Computed values

We ran r2SCAN0 on In2GaAs3 (P-4m2) and found that its theoretical direct band gap is 1.371 eV.

When Mo2Cr3C2 (C2/m) (+2.4% uniaxial strain along [100], other dimensions held) is calculated with HSE, the ΔE vs. the undeformed cell is 8.965 meV per atom and the uniaxial stress σ (positive in tension) is 11.61 GPa.

We ran DFT-LDA on GaTi6N (R-3) and found that its near-Fermi-level density of states (DOS, window half-width ≈ 0.2 eV) is 1.020 states/eV per atom.

When Mo2Ta2ZrC5 (C2/m) (+3% (100) biaxial strain, out-of-plane dimension fixed) is calculated with GGA-PBEsol, the near-Fermi-level density of states (DOS, window half-width ≈ 0.2 eV) is 0.250 states/eV per atom, the ΔE vs. the undeformed cell is 39.76 meV per atom and the average in-plane stress (tensile positive) is 18.25 GPa.

We ran DFT-LDA on Hf5Mn4Cu (P4/mmm) and found that its near-Fermi-level density of states (DOS, window half-width ≈ 0.2 eV) is 1.105 states/eV per atom, its spin polarization P close to the Fermi level is -18.72 %, its shear modulus (VRH average) is 53.73 GPa, its Young's modulus (Voigt–Reuss–Hill average) is 146.1 GPa, its elastic tensor component C11 is 295.9 GPa and its elastic tensor component C12 is 105.8 GPa.

We ran r²SCAN on a 2D sheet of Cd2SeTe and found that its vacuum work function is 4.71 eV.

When In2Sr3O5Te (P4/mmm) is calculated with HSE, the theoretical direct band gap is 1.139 eV, the shear modulus (VRH average) is 36.41 GPa, the Young's modulus (Voigt–Reuss–Hill average) is 95.61 GPa, the elastic tensor component C11 is 154.1 GPa, the elastic tensor component C12 is 109.9 GPa and the elastic tensor component C13 is 46.49 GPa.

When PtPdMnO6 (P-31c) is calculated with HSE (remark: doubtful: it includes the strain energy of another functional's geometry), the relative energy E_rel (reference: P312 ordering) is 0.177 meV per atom.

We ran GGA-PBEsol on manganese distannide (I4/mcm) (under biaxial strain of +1.2% in the (110) plane) and found that its magnetization M is 0.71 μB per atom.

We ran PET-OMat-S (machine-learned potential) on W5Nb3 (Im-3m) (under biaxial strain of -1.2% in the (001) plane) and found that its ΔE vs. the undeformed cell is 6.243 meV per atom and its average in-plane stress (tensile positive) is -5.009 GPa.

We ran r²SCAN on Au3Cr (I4/mmm) and found that its formation enthalpy is -0.10 eV/atom.

When Hf4MoN3 (P63/mmc) is calculated with GGA-PBEsol, the mean atomic volume is 13.3 A^3/atom.

We ran r²SCAN on GaAl6NSb6 (Cm) and found that its Sb-site bond length averaged over the 4 nearest neighbours is 2.658 Å.

We ran HSE on Li2BaSnSTeSe2 (Cm) and found that its theoretical direct band gap is 2.309 eV.

We ran OFR2 on Sn2Ni3Cu2 (C2/m) (under biaxial strain of +1.5% in the (001) plane) and found that its near-Fermi-level density of states (DOS, window half-width ≈ 0.2 eV) is 0.611 states/eV per atom.

We ran HSE on VAg2CuS3Se (Cm) and found that its theoretical band-gap energy is 1.77 eV.